At the PBEsol ΔSCF on r2SCAN+rVV10 geometries level, a surface Ti atom (bonded to 8 Si, and to Cl of the adsorbate; 0.1 Å above the adsorbate-free surface's top heavy atom; one of 2 alike) beside reacted PCl3 (split into P (on Si and Ti) and 3 × Cl (on Ti)) on bare (001) surface of C54-TiSi2 (θ = 0.64 nm⁻²) (remark: its lab check passed, but had no case like this; the thin slab distorts; the surface is metastable, as it has a lower form; its calibration, in a metal, may not carry over; other products may be lower) shows a core-level Ti 2p3/2 binding energy (from the Fermi level, calibrated to one measured line) of 454.17 eV. According to HSE06 ΔSCF on r2SCAN+rVV10 geometries, a surface Ti atom (bonded to 6 O; 1.5 Å below the adsorbate-free surface's top heavy atom) beside intact adsorbed Hf(NMe2)4 on hydroxylated anatase TiO2(001) at a terminal OH coverage of 4.7 nm⁻² (θ = 0.78 nm⁻²) (remark: its lab check passed, but had no case like this; the real surface's full reconstruction is left out; its calibration, in a metal, may not carry over; at best metastable, as a reacted form is lower; less sure, as electrons probably drifted into a level that the hole pulls down; less sure for a transition metal in a compound) has a core-level Ti 2p3/2 binding energy (from the vacuum level of the adsorbate-free surface, calibrated to one measured line) of 463.65 eV.